Computed values

crystal; symmetry; system; method; remark; theoretical energy gap [eV]
monoclinic Fe₃CoPdNi; Pm; -; GAM; -; 0.00
orthorhombic ordered InTe₀.₂₅S₀.₇₅; Fmm2; -; HISS; -; 0.60
monoclinic Pt₅P₂; C2/c; (001) facet, 7.3 Å film; r²SCAN+SOC; -; 0.00
orthorhombic Sc₅AsSe₄; Immm; -; HSE06; -; 0.00
tetragonal MoRh₄; I4/mmm; -; AM05; -; 0.00
hexagonal Mn₆Ge₂P; P-62m; -; LDA; -; 0.00
orthorhombic Y₆Rh₅Ga; Immm; (001) facet, 21.7 Å film; HSE06; -; 0.00
tetragonal Y₄HfRh₅; P4/mmm; (110) facet, 7.0 Å film; HSE06; -; 0.00
monoclinic KRb₂Ag₃O₆; P2/m; -; HSE06; doubtful: the step to a band edge, which was taken from another method's bands, may not hold here; 2.18
Cs2NiCl5; I4mm; (100) surface, 18.0 Å film; LDA; -; 0.48
orthorhombic In₃Se₂; Fdd2; (100) facet, 6.1 Å film; HSEsol; -; 0.00
hexagonal ordered Sn₀.₅Si₀.₅O₂; P6₃mc; -; HSE12s; -; 5.39